First-principles data

Calculations on Gd₂BiO₂ (I4/mmm) (sheared by +1.5% between the [001] and [100] axes) with DFT-HSE06 yield a net moment of 2.8 μB per atom.
With DFT-r2SCAN, we obtain for ZnSnGePAs (P1) (-2% isotropic strain within the (001) plane) a volume of 21 Å³ per atom.
Calculations on Sc₃Ga₂Al₂N₇ (R3m) (+1.2% uniaxial strain parallel to [11-20]) with PET-OMat-S+D3(BJ) (machine-learned potential) yield a volume of 10 Å³ per atom.
Calculations on HfMn₂As₂ (I4/mmm) (-0.5% isotropic strain within the (110) plane) with DFT-r2SCAN yield a lattice constant a of 3.994 Å, a lattice constant c of 9.208 Å, a density of 9.907 g/cm³, a mean distance to the nearest neighbour of 2.426 Å, a shortest distance from Hf to its first shell of neighbours of 3.048 Å and a longest distance from Hf to its first shell of neighbours of 3.383 Å.
With r²SCAN-L, we obtain for YbPd₃B₂ (P6/mmm) a density of states within about 0.2 eV of the Fermi level of 0.393 states/eV per atom.
Calculations on CoSi (C2/m) with DFT-HSE06 yield a volume of 11 Å³ per atom.
Calculations on Hf₂NiRh (P4/mmm) with r²SCAN-L yield a computed band gap of 0.0 eV.
With HSE06@PBE, we obtain for InGa₅P₆ (Pmm2) (sheared by +2.25% between the [100] and [010] axes) a computed smallest direct gap of 2.179 eV.